{"compound": "Ag2CoSc3", "space_group": "Cmmm, no. 65", "system": "+1.2% biaxial strain in the (001) plane", "method": "DFT-HSE06", "DOS within ~0.4 eV of E_F [states/eV per atom]": 0.556, "strain energy E_s [meV/atom]": 2.047, "mean in-plane stress (negative in compression) [GPa]": 1.463}